| formula | symmetry | method | remark | E_mix (ref. Co₃InN and Co₃InC, both Pm3̄m) [meV atom⁻¹] |
|---|---|---|---|---|
| Co6In2CN | Fm-3m | PBEsol+SOC | doubtful: it includes the strain energy of another functional's geometry | 15.08 |